Li3Hg (Pm-3m) (on the lattice of Ag3Hg) was studied in DFT (PBEsol), where its c44 equals 20.70 GPa, its Poisson's ratio from the Hill-averaged bulk and shear moduli equals 0.272, its isotropic aggregate VP equals 2.804 km s⁻¹, its transverse elastic wave velocity in the polycrystal equals 1.570 km s⁻¹ and its ΘD (elastic) equals 200.0 K. Within MACE-MPA-0 (machine-learned potential), TaNbP2 (P3m1) is found to have a formation energy per atom of -0.62 eV per atom. Within DFT (PBE), Ag₃BiSe₃ (R3c) is found to have a ρ_calc of 7.113 g cm⁻³, an average distance from each atom to its closest neighbor of 2.621 Å, a length of lattice vector a of 11.97 Å, a c-axis lattice parameter of 8.683 Å and a mean Bi-site bond distance (CN = 3) of 2.765 Å. A 2D form of zirconium disulfide (uniaxially strained by +1.5% along a shortest lattice vector) was studied in r2SCAN meta-GGA, where its elastic strain energy equals 2.038 meV atom⁻¹ and its uniaxial stress as force per unit width (positive for tension) equals 1.140 N/m.